DFT results

We ran r²SCAN+rVV10 on cobalt-doped wurtzite ZnO (4.17% of cation sites) (zero stress, one Zn₄₆Co₂O₄₈ SQS supercell, coherent switching path through the planar layered-hexagonal structure) (remark: not checked against measurements; a structure has almost no gap, so the k-mesh may be too coarse) and found that its ΔEsw (switching barrier) is 107.9 meV per formula unit and its ΔE between final and initial polarization states, E_final − E_initial, with dopants kept on their original sites is 0.0 meV per formula unit.
We ran LDA on polar Pca2₁ Hf₀.₅Zr₀.₅O₂ with cation-site fractions of 6.25% Y and 6.25% Ta ((001) layer under equibiaxial strain of 0%, one Hf₁₄Zr₁₄Y₂Ta₂O₆₄ special quasi-random cell, domain-wall-free polarization reversal through the tetragonal phase) (remark: not checked against measurements) and found that its ΔEsw (switching barrier) is 50.6 meV per formula unit, its ΔE between final and initial polarization states, E_final − E_initial, with dopants kept on their original sites is -4.2 meV per formula unit and its ½ΔP on switching, c-axis component is 55.7 μC cm⁻².
When ZrO₂ in the polar orthorhombic Pca2_1 phase (coherent (nucleation-free) switching with polar-spacer role reversal, (101) film, -3% biaxial strain) is calculated with HSE06 on r²SCAN+rVV10 geometries (remark: not checked against measurements; may be too low, as this method's own top may lie elsewhere), the ΔEsw (switching barrier) is 10.8 meV per formula unit.
When neodymium-doped wurtzite AlN (4.17% of cation sites) (zero stress, single Al₄₆Nd₂N₄₈ SQS, lowest-energy unconstrained switching path found, 48 f.u. reversed) is calculated with HSE06 on r²SCAN+rVV10 geometries (remark: not checked against measurements), the ΔEsw (switching barrier) is 77.6 meV per formula unit.
When Na and Ga co-doped wurtzite ZnO (4.17% and 4.17% of cation sites, respectively) (zero stress, one Zn₄₄Na₂Ga₂O₄₈ SQS supercell, coherent switching path through the planar layered-hexagonal structure) is calculated with HSE06 on r²SCAN+rVV10 geometries (remark: not checked against measurements), the ΔEsw (switching barrier) is 120.5 meV per formula unit.
We ran r²SCAN on chromium-doped wurtzite GaN (25% of cation sites) (zero stress, single Ga₃₆Cr₁₂N₄₈ SQS, lowest-energy unconstrained switching path found, 48 f.u. reversed) (remark: not checked against measurements; a structure has almost no gap, so the k-mesh may be too coarse; an electronic state is unsure) and found that its ΔEsw (switching barrier) is 101.7 meV per formula unit.
When scandium-doped ZrO₂ in the polar Pca2_1 phase, Sc on 12.5% of cation sites with compensating V_O on 3.12% of O sites (uniform switching with polar-spacer interchange, (111) film, ε_biax = 0%, one quasirandom Zr₂₈Sc₄O₆₂ cell) is calculated with r²SCAN+rVV10 (remark: not checked against measurements; the polar phase is strongly distorted), the ΔEsw (switching barrier) is 29.2 meV per formula unit, the ΔE between final and initial polarization states, E_final − E_initial, with dopants kept on their original sites is 27.7 meV per formula unit, the ½ΔP on switching, c-axis component is 38.3 μC cm⁻² and the out-of-plane component of the spontaneous polarization (Ps) is 22.3 μC cm⁻².
When Be and Ge co-doped wurtzite GaN (4.17% and 4.17% of cation sites, respectively) (zero stress, single Ga₄₄Be₂Ge₂N₄₈ SQS, lowest-energy unconstrained switching path found, 48 f.u. reversed) is calculated with r²SCAN (remark: not checked against measurements), the ΔEsw (switching barrier) is 112.7 meV per formula unit.